[DFT-HSE06] ZnScAlS4 (space group Imma): computed band-gap energy = 2.12 eV
[DFT-HSE06] CsNpPuCl6 (cesium neptunium plutonium chloride) (space group C2/c, #15): computed band-gap energy = 1.39 eV